First-principles data

According to LDA, BaPbHf2O6 (#25) has an average electron effective mass of 0.91 mₑ. At the GGA-PBE level, HfZr2TiO8 (#25) (remark: doubtful) shows an average electron effective mass of 2.94 mₑ. According to GGA-PBE, 4H-SiC (P63mc) (-1% biaxial strain in the (10-10) plane) has an average electron effective mass of 0.35 mₑ. In experiments on unstrained SiC (4H, P63mc), the electron mass is 0.36 m_e (conductivity). At the GGA-PBE level, BiIn3O6 (#146) shows an average electron effective mass of 0.89 mₑ. According to r2SCAN+D3(BJ), orthorhombic SiSe2 (Ibam) (-1.5% biaxial strain in the (100) plane) has an average electron effective mass of 0.65 mₑ. At the GGA-PBE level, β-dipotassium carbonate (#15) (+1.5% [010] uniaxial strain, lateral dimensions fixed) shows an average electron effective mass of 0.60 mₑ. At the GGA-PBE level, aluminum niobate (#115) (cell parameters taken from ScNbO4) (remark: doubtful) shows an average electron effective mass of 0.68 mₑ. According to GLLB-SC, galena (PbS) (Fm-3m) (at 1 GPa) has an average electron effective mass of 0.19 mₑ. Experimentally, PbS (halite, Fm-3m) at ambient pressure has an electron mass of 0.16 m_e (density-of-states).